1. cubic BAs (F-43m): r²SCAN highest phonon frequency as q → 0 including the nonanalytic term 700 cm^-1, zone-centre longitudinal optic mode frequency 700 cm^-1; vs measured: zone-centre LO phonon 714 cm⁻¹ (zinc blende, Raman scattering)
2. lanthanum vanadate (P2<sub>1</sub>/c): PBE highest phonon frequency as q → 0 including the nonanalytic term 905 cm^-1
3. boron nitride (F-43m): r²SCAN highest phonon frequency as q → 0 including the nonanalytic term 1302 cm^-1, zone-centre longitudinal optic mode frequency 1302 cm^-1; vs measured: zone-centre LO phonon 1305 cm⁻¹ (cubic, zinc blende, 298 K, Raman scattering)
4. Nb<sub>2</sub>AlC MAX phase: BLYP (remark: the same as without the splitting, since it is a metal in BLYP) highest phonon frequency as q → 0 including the nonanalytic term 589 cm^-1
5. ZnCr2O4 (Fd-3m): revPBE highest phonon frequency as q → 0 including the nonanalytic term 632 cm^-1
6. chalcostibite copper antimony disulfide: r2SCANh highest phonon frequency as q → 0 including the nonanalytic term 360 cm^-1
7. 211 MAX phase vanadium aluminum carbide: r2SCAN+D4 (remark: the same as without the splitting, since it is a metal in r²SCAN+D4) highest phonon frequency as q → 0 including the nonanalytic term 706 cm^-1
8. scheelite-type barium molybdate: r2SCAN, harmonic highest phonon frequency as q → 0 including the nonanalytic term 912 cm^-1
9. NaCl-type indium monotelluride: optB88-vdW (remark: the same as without the splitting, since it is a metal in optB88-vdW) highest phonon frequency as q → 0 including the nonanalytic term 80.4 cm^-1
10. matlockite-type bismuth oxide iodide: PBEsol, harmonic, on the crystal relaxed again in that highest phonon frequency as q → 0 including the nonanalytic term 480 cm^-1
11. rock salt barium oxide: HSEsol highest phonon frequency as q → 0 including the nonanalytic term 418 cm^-1, zone-centre longitudinal optic mode frequency 418 cm^-1; vs measured: zone-centre LO phonon 440 cm⁻¹
12. caesium sulfate (Pnma): B3LYP highest phonon frequency as q → 0 including the nonanalytic term 1143 cm^-1